First-principles data

Task: estimate the the relaxation of a second structure type (r2SCAN) result for CePtSb (F-43m).
Answer: calculated change of the functional's gap to the ZrBeSi-type form -0.36 eV and change of volume to the ZrBeSi-type form -3.6 %

Q: What does r²SCAN give for the (10-10) surface of Th2NiP2 (P63/mmc) (no spin)?
A: The work function is 3.49 eV.

Task: estimate the HSE result for CuInSiTe4 (I-4).
Answer: calculated band gap 1.75 eV

Q: What does r2SCAN with spin-orbit coupling in second variation give for CoFe6Si (P4/mmm)?
A: The orbital moment of the most magnetic atom in r2SCAN is 0.051 μB.

Q: What does r²SCAN give for ZrSiO4 (I41/amd)?
A: The bulk modulus is 226 GPa, the shear modulus is 106 GPa and the Young's modulus is 276 GPa.
Measurements on ZrSiO4 (I41/amd) find a bulk modulus of 227.9 GPa (zircon, single crystal, 298 K, adiabatic, nonmetamict), a shear modulus of 109 GPa (zircon, single crystal, 298 K, isotropic average, nonmetamict) and a Young's modulus of 165 GPa (zircon, ceramic, 298 K).

Task: estimate the r²SCAN result for TiSmGe (I4/mmm).
Answer: shear modulus 55 GPa and Young's modulus 136 GPa

Q: What does r²SCAN give for a Ni4CaP3(101) slab (P4/mmm) (no spin)?
A: The surface energy is 1.19 J/m².

Q: What does HSE give for RuSi4P4 (P1)?
A: The calculated least direct gap is 2.43 eV.

Task: estimate the r²SCAN result for the (0001) surface of GdZnSn (P63/mmc).
Answer: surface energy 1.24 J/m²

Q: What does r²SCAN give for AlMg2SbN4 (Pmn21)?
A: The energy of formation is -0.81 eV per atom.

Task: estimate the G0W0 with spin-orbit coupling result for SnNb2O6 (C2/c).
Answer: calculated band gap 3.07 eV
In the lab, it shows an optical gap of 2.3 eV (powder, diffuse reflectance).

Q: What does r2SCAN+rVV10 give for the (401) surface of P2O3F4 (Cmcm)?
A: The ionization potential is 8.64 eV.